{"compound": "FeCuAlGe", "space_group": "F-43m", "method": "PBEsol", "magnetic moment [Bohr magnetons per atom]": 0.00}